First-principles data

| compound | symmetry | theory | result | observed |
|---|---|---|---|---|
| ZnCr$_{2}$O$_{4}$ | Fd-3m | r2SCAN+U | volumetric mass density 5.36 g/cm^3; E$_{hull}$ (compound itself excluded from the hull) -66 meV atom⁻¹ | density 5.3 g/cm³ (cubic, 288 K) |
| Lu2ScIr3 | P-3m1 | linear response in PBEsol | EPC constant λ 0.06 | - |
| Hg3TaClF5 | Cm | r2SCAN+rVV10, for the best-conducting or the mean polarisation | lowest plasmon energy (best-conducting or mean polarization) 3.96 eV | - |
| Cd5Si5Sb2As8 | C2 | DFT-r2SCAN | atomic volume 25.1 Å^3/atom | - |